DFT results

[DFT-PBEsol] Al6Re (Cmcm), off-center Cl on Al's site, the 8g Al site (remark: not checked against measurements; a lower pair with a displaced host atom isn't counted): formation energy relative to that of Cl's most stable site (extreme Al-rich limit, where a native defect costs no energy) = 1.64 eV, formation energy relative to that of Cl's most stable site (extreme Re-rich limit, where a native defect costs no energy) = 0.51 eV, formation energy relative to that of Cl's most stable site (chemical potentials midway between their two extremes) = 0.72 eV
[HISS] V_O with added H near the a-HfO2/a-InGaZn4O7 interface, d_int = 0.6 Å (in a-InGaZn4O7, from interface #1) (remark: one site in one model; the defect moves or rebonds away from this site; a lower state of another sort isn't counted; a lower structure may be missing; the passivant doesn't stay bonded at the defect; includes a wider rearrangement of the stack; its depth differs with its charge; not checked against measurements): binding energy (positive if bound) relative to a free H atom (charge +2 before and after) = 0.85 eV
[harmonic transition-state theory on optB88-vdW//rev-vdW-DF2] reaction NiCp(NO)* → Ni(NO)* + (Cp)* on Ni-terminated δ-Ni2Si(100) (axes b < a < c) precovered with 13.4 Si per nm², slab area 1.05 × 10⁻¹⁴ cm² per cell (remark: the same calculation in rev-vdW-DF2 missed its lab check on clean surfaces' barriers; the barrier may be too high, as the path starts above the reactants' lowest state; the surface itself rearranges; DFT didn't follow the whole path; may be too fast, as any rise to the separated fragments isn't counted): log10 of the reaction probability per collision from the gas (300 °C) = 0.0
[HISS + one-dimensional multiphonon theory with HSE06 coupling] m-hafnium(IV) oxide, defect pair of a Sr-on-Hf substitution and an O vacancy, O site in a shell of 3 Hf, mean radius 2.08 Å, charge states +2 and +1 with net moments of 0 μB and 1 μB respectively, the +1 state being metastable (remark: one charge is never the lowest (negative U); from an extrapolated curve; other routes probably dominate; such values missed their lab check badly, and real capture can be far faster): direct multiphonon capture cross-section at 300 K (electron capture at charge +2) = 1.2e-15 cm²
[DFT-PBEsol] copper dialuminide (I4/mcm), Cl randomly substituted for Al, 18% of Al sites, equivalent to 11.9 per 100 total lattice sites (remark: the lattice partly rebuilt itself on relaxing; a cell changed shape, which a film might not allow): density of states at the Fermi level = 0.29 states/(eV atom)
[DFT-r2SCAN] 3C-SiC (F-43m), P on Si's site next to a vacancy of Si, in the lowest form on its migration path (remark: a rival form or path lies close; not checked against measurements): lowest principal value of the elastic dipole (positive if it expands the crystal) (charge 0) = -33.5 eV, middle principal value of the elastic dipole (positive if it expands the crystal) (charge 0) = -6.9 eV, highest principal value of the elastic dipole (positive if it expands the crystal) (charge 0) = 2.7 eV
[HSEsol] wurtzite ZnO (P63mc), Ga on Zn's site next to a vacancy of Zn, in its lowest form at each charge (remark: not checked against measurements): relaxation volume (charge +1, Fermi level at the valence band top) = 3.8 Å³, relaxation volume (charge +1, Fermi level at the conduction band bottom) = 6.1 Å³, slope of the formation energy with tensile biaxial strain in the (001) plane (charge +1, Fermi level at the valence band top) = -30 meV/%, slope of the formation energy with tensile strain under uniaxial stress along [100] (charge +1, Fermi level at the valence band top, minimum over orientations) = -17 meV/%, slope of the formation energy with tensile strain under uniaxial stress along [100] (charge +1, Fermi level at the valence band top, maximum over orientations) = -4 meV/%
[r2SCAN on HSE06 geometries] hafnon (hafnium(IV) silicate), defect pair of a F-on-O substitution and a N-on-O substitution, charge +1, spin 1/2, about Cs symmetry, nucleus: O with 1 Si at 1.62 Å and 2 Hf at 2.12 to 2.27 Å, 2.85 Å from the atom with the most spin, mean of 2 alike (remark: in a test radical the isotropic part was over 25% off the all-electron value): isotropic ¹⁷O hyperfine coupling a = -2.46 MHz, axial ¹⁷O hyperfine coupling b (A∥ = a + 2b) = -2.86 MHz
[DFT-r2SCAN] zinc-blende SiGe (F-43m), defect pair of a Sb-on-Si substitution and the F interstitial, an ordered alloy, charge 0, Cs symmetry, local vibrational mode: the 5th highest of 5 found about its light atoms, in a phonon gap (remark: its lab check passed, but had no case like this; the defect has a further local mode, which wasn't calculated): harmonic wavenumber = 257 cm-1
[r2SCAN ΔSCF] a-InGaO (In:Ga = 2:1), In atom (with a share of the trapped electrons; neighbours O at 2.20, 2.20, 2.26, 2.27 and 2.42 Å; nearest metal In at 2.84 Å; 3.72 Å from the defect) at interstitial H (charge -1; as a hydroxyl; nearest metals In at 2.5 Å, In at 2.6 Å, In at 2.7 Å, Ga at 2.8 Å and Ga at 3.1 Å) (remark: not checked against measurements; a learned potential made the glass; metals trap two of the electrons, and in HSE06 such forms are almost never as stable as charge +1; includes a lasting rearrangement of the glass; without the cell's charged background, about 0.2 eV higher per unit of positive charge): core-level In 3d binding-energy shift (relative to its element's mean in the defect-free film) = -0.18 eV
[ωB97M-V/C-PCM//B3LYP-D4] aqueous cleavage of the Si-N bond of Si(NH2)2(OH)-NH2 (a cluster model of silicon nitride) by the HO2⁻ anion with its O-O bond intact, microsolvated by 3 extra waters, 1 mol/L etchant, associative route, not the most favorable path found (remark: this method missed its lab check; ωB97M-V's Si-N barriers are far below those from measured etch rates): Gibbs energy barrier at 25 °C (largest rise from the reactants or any minimum reached first) = 41.7 kJ/mol
[DD-PBE0 on r2SCAN+rVV10 geometries] TiO2 (anatase, 16 f.u.) with Nd on 1 of the Ti sites and 1 H in interstitial positions, unstressed, most stable arrangement identified, Pm space group (remark: not checked against measurements; 4f levels left out): theoretical band gap = 3.53 eV
[RPBE on rescaled rev-vdW-DF2 geometries] P diffusion in Ir toward the stepped (211) surface, 1.4 P/nm², most stable site at 2.15–4.3 Å depth → most stable site at depth ≤ 2.15 Å (remark: not checked against measurements; metastable, as a structure with a displaced host atom lies over 1 eV lower; the saddle leads to a state with a displaced host atom; not the effective barrier, as the route passes a lower minimum that would trap the atom): energy of the saddle point relative to the starting site (without zero-point energy) = 0.10 eV
[DFT-HSE06] anatase TiO2 (I41/amd), Ni on Ti's site, net spin 1 μB at charge +1 and 0 μB at charge 0 (remark: the same atoms are lower as another defect; a lower electronic state was found; such energies were too low in their lab check): vertical emission energy if radiative (electron capture at charge +1) = 1.48 eV
[RPBE] Si vacancy on the Si/W-terminated (110) surface of C11b WSi2, non-reconstructed surface (remark: the same calculation in r2SCAN missed its lab check on pure metals' adatoms; this ideal face wouldn't be stable in equilibrium; may not be converged with the cell's size): activation energy of diffusion, formation plus migration (along [-110], stoichiometric crystal at 300 °C) = 1.81 eV, activation energy of diffusion, formation plus migration (across [-110], stoichiometric crystal at 300 °C) = 1.81 eV
[RPBE on r2SCAN+rVV10 geometries] one Cd atom on a substrate-free 1H-MoSe2 single layer with an isolated Se vacancy in the upper atomic plane of Se (remark: not checked against measurements): barrier to pass through the sheet from where it lands (from above) = 4.80 eV, barrier to pass through the sheet from where it lands (from below) = 4.92 eV